| compound | functional | remark | result |
|---|---|---|---|
| TiO₂(112) (I4₁/amd)/orthorhombic Sr₃As₄(010) junction | r²SCAN+rVV10 with HSE06 band edges | - | valence band offset Ev(TiO₂) − Ev(Sr₃As₄) -3.31 eV; conduction band offset Ec(TiO₂) − Ec(Sr₃As₄) -0.852 eV |
| rhombohedral RbSmS₂(0001)/trigonal Tm₂O₂S(0001) junction | r²SCAN+rVV10 with HSE06 band edges | 4f levels left out | valence band offset Ev(RbSmS₂) − Ev(Tm₂O₂S) 2.99 eV; conduction band offset Ec(RbSmS₂) − Ec(Tm₂O₂S) 1.95 eV |
| cubic NaF(100)/hexagonal AlN(101̄0) junction | r²SCAN+rVV10 with HSE06 band edges | - | valence band offset Ev(NaF) − Ev(AlN) -4.68 eV; conduction band offset Ec(NaF) − Ec(AlN) -1.49 eV |
| tetragonal CaO₂(001)/tetragonal RbN₃(001) junction | r²SCAN+rVV10 with HSE06 band edges | - | valence band offset Ev(CaO₂) − Ev(RbN₃) 0.695 eV; conduction band offset Ec(CaO₂) − Ec(RbN₃) 0.246 eV |
| monoclinic In₆S₇(001)/trigonal GeO₂(011̄1) junction, lattice match 2 | r²SCAN+rVV10 with HSE06 band edges | - | valence band offset Ev(In₆S₇) − Ev(GeO₂) 4.14 eV; conduction band offset Ec(In₆S₇) − Ec(GeO₂) -0.588 eV |
| tetragonal BaO₂(110)/trigonal Ag₂BaS₂(101̄1) junction | r²SCAN+rVV10 with HSE06 band edges | - | valence band offset Ev(BaO₂) − Ev(Ag₂BaS₂) -1.09 eV; conduction band offset Ec(BaO₂) − Ec(Ag₂BaS₂) 0.784 eV |
| cubic RbBr(110)/hexagonal MoTe₂(0001) junction | r²SCAN+rVV10 with HSE06 band edges | - | valence band offset Ev(RbBr) − Ev(MoTe₂) -1.66 eV; conduction band offset Ec(RbBr) − Ec(MoTe₂) 2.49 eV |
| tetragonal AlGaAs₂(100) [zincblende (110)]/β-BaCu₄S₃(011) junction | r²SCAN+rVV10 with HSE06 band edges | - | valence band offset Ev(AlGaAs₂) − Ev(BaCu₄S₃) -0.231 eV; conduction band offset Ec(AlGaAs₂) − Ec(BaCu₄S₃) 0.653 eV |
| triclinic Te₃SeO₈(001)/cubic Ge(110) junction, lattice match 2 | r²SCAN+rVV10 with HSE06 band edges | - | valence band offset Ev(Te₃SeO₈) − Ev(Ge) -3.01 eV; conduction band offset Ec(Te₃SeO₈) − Ec(Ge) 0.236 eV |
| trigonal SrMg₂Sb₂(0001)/hexagonal MoTe₂(0001) junction | r²SCAN+rVV10 with HSE06 band edges | - | valence band offset Ev(SrMg₂Sb₂) − Ev(MoTe₂) 1.05 eV; conduction band offset Ec(SrMg₂Sb₂) − Ec(MoTe₂) 1.14 eV |
| tetragonal AlGaAs₂(001) [zincblende (100)]/cubic ZnS(110) junction | r²SCAN+rVV10 with HSE06 band edges | - | valence band offset Ev(AlGaAs₂) − Ev(ZnS) 1.26 eV; conduction band offset Ec(AlGaAs₂) − Ec(ZnS) -0.395 eV |
| rhombohedral RbNdSe₂(101̄4)/rhombohedral RbTbSe₂(101̄4) junction | r²SCAN+rVV10 with HSE06 band edges | 4f levels left out | valence band offset Ev(RbNdSe₂) − Ev(RbTbSe₂) -0.165 eV; conduction band offset Ec(RbNdSe₂) − Ec(RbTbSe₂) -0.195 eV |
| P-43m Cu3VS4(100) on Fd-3m Si(100) | r²SCAN+rVV10 with HSE06 band edges | - | valence band offset Ev(Cu₃VS₄) − Ev(Si) -0.333 eV; conduction band offset Ec(Cu₃VS₄) − Ec(Si) 0.553 eV |
| tetragonal AlInP₂(112) [zincblende (110)]/pyrochlore La₂Zr₂O₇(110) junction | r²SCAN+rVV10 with HSE06 band edges | - | valence band offset Ev(AlInP₂) − Ev(La₂Zr₂O₇) 2.79 eV; conduction band offset Ec(AlInP₂) − Ec(La₂Zr₂O₇) -0.567 eV |
| ilmenite-type CaSnO₃(0001)/hexagonal WSe₂(0001) junction | r²SCAN+rVV10 with HSE06 band edges | - | valence band offset Ev(CaSnO₃) − Ev(WSe₂) -1.71 eV; conduction band offset Ec(CaSnO₃) − Ec(WSe₂) 1.67 eV |
| monoclinic HfZrO₄(001) [ferroelectric hafnia (100)]/tetragonal ZnGa₂S₄(100) junction, lattice match 2 | r²SCAN+rVV10 with HSE06 band edges | - | valence band offset Ev(HfZrO₄) − Ev(ZnGa₂S₄) -1.86 eV; conduction band offset Ec(HfZrO₄) − Ec(ZnGa₂S₄) 0.284 eV |
| F-43m VFeSb(110) on P4mm PbTiO3(100) | r²SCAN+rVV10 with HSE06 band edges | - | valence band offset Ev(VFeSb) − Ev(PbTiO₃) 1.71 eV; conduction band offset Ec(VFeSb) − Ec(PbTiO₃) 0.300 eV |
| orthorhombic Ba₂ZnSb₂(010)/tetragonal Ba₂HfS₄(001) junction | r²SCAN+rVV10 with HSE06 band edges | - | valence band offset Ev(Ba₂ZnSb₂) − Ev(Ba₂HfS₄) 1.91 eV; conduction band offset Ec(Ba₂ZnSb₂) − Ec(Ba₂HfS₄) 0.897 eV |
| olivine-type BeAl₂O₄(101)/cubic MgAl₂O₄(111) junction | r²SCAN+rVV10 with HSE06 band edges | - | valence band offset Ev(BeAl₂O₄) − Ev(MgAl₂O₄) -0.113 eV; conduction band offset Ec(BeAl₂O₄) − Ec(MgAl₂O₄) 1.02 eV |
| tetragonal LiOH(001)/cubic InP(110) junction | r²SCAN+rVV10 with HSE06 band edges | - | valence band offset Ev(LiOH) − Ev(InP) -1.04 eV; conduction band offset Ec(LiOH) − Ec(InP) 3.77 eV |
| Fd-3m La2Zr2O7(110) on I4/mcm Ba3SiO5(112) | r²SCAN+rVV10 with HSE06 band edges | - | valence band offset Ev(La₂Zr₂O₇) − Ev(Ba₃SiO₅) -1.11 eV; conduction band offset Ec(La₂Zr₂O₇) − Ec(Ba₃SiO₅) -0.501 eV |
| P3221 CaIr2P2(0001) on F-43m BP(111)B | r²SCAN+rVV10 with HSE06 band edges | - | valence band offset Ev(CaIr₂P₂) − Ev(BP) 0.676 eV; conduction band offset Ec(CaIr₂P₂) − Ec(BP) -0.603 eV |
| cubic InP(100)/orthorhombic BaGeO₃(001) junction | r²SCAN+rVV10 with HSE06 band edges | - | valence band offset Ev(InP) − Ev(BaGeO₃) 3.01 eV; conduction band offset Ec(InP) − Ec(BaGeO₃) -1.12 eV |
| Fm-3m MgO(100) on F-43m ZnTe(110) | r²SCAN+rVV10 with HSE06 band edges | - | valence band offset Ev(MgO) − Ev(ZnTe) -1.14 eV; conduction band offset Ec(MgO) − Ec(ZnTe) 3.52 eV |
| orthorhombic LaAsTe(001)/trigonal La₂O₂Se(011̄1) junction | r²SCAN+rVV10 with HSE06 band edges | - | valence band offset Ev(LaAsTe) − Ev(La₂O₂Se) 1.42 eV; conduction band offset Ec(LaAsTe) − Ec(La₂O₂Se) -1.38 eV |
| orthorhombic Ca₂Si(011)/tetragonal CuGaS₂(110) junction | r²SCAN+rVV10 with HSE06 band edges | - | valence band offset Ev(Ca₂Si) − Ev(CuGaS₂) 0.976 eV; conduction band offset Ec(Ca₂Si) − Ec(CuGaS₂) -0.532 eV |
| cuprite Cu₂O(111)/orthorhombic CaH₂(001) junction | r²SCAN+rVV10 with HSE06 band edges | - | valence band offset Ev(Cu₂O) − Ev(CaH₂) 1.09 eV; conduction band offset Ec(Cu₂O) − Ec(CaH₂) -1.09 eV |
| orthorhombic BaCu₂Se₂(101)/rhombohedral GeSb₂Te₄(0001) junction | r²SCAN+rVV10 with HSE06 band edges | - | valence band offset Ev(BaCu₂Se₂) − Ev(GeSb₂Te₄) -0.121 eV; conduction band offset Ec(BaCu₂Se₂) − Ec(GeSb₂Te₄) 1.34 eV |
| P21/m Zn3Mo2O9(10-2) on Pnnm PtO2(110) | r²SCAN+rVV10 with HSE06 band edges | - | valence band offset Ev(Zn₃Mo₂O₉) − Ev(PtO₂) -0.185 eV; conduction band offset Ec(Zn₃Mo₂O₉) − Ec(PtO₂) 2.11 eV |
| rhombohedral NiTiO₃(0001)/zinc-blende AlSb(111)A junction, lattice match 2 | r²SCAN+rVV10 with HSE06 band edges | - | valence band offset Ev(NiTiO₃) − Ev(AlSb) -3.05 eV; conduction band offset Ec(NiTiO₃) − Ec(AlSb) -0.443 eV |
| orthorhombic Y₃TaO₇(100)/cubic ScNiSb(110) junction | r²SCAN+rVV10 with HSE06 band edges | - | valence band offset Ev(Y₃TaO₇) − Ev(ScNiSb) -3.85 eV; conduction band offset Ec(Y₃TaO₇) − Ec(ScNiSb) 0.857 eV |
| cubic ZnAl₂O₄(110)/rock-salt NaI(110) junction | r²SCAN+rVV10 with HSE06 band edges | - | valence band offset Ev(ZnAl₂O₄) − Ev(NaI) -1.23 eV; conduction band offset Ec(ZnAl₂O₄) − Ec(NaI) 0.337 eV |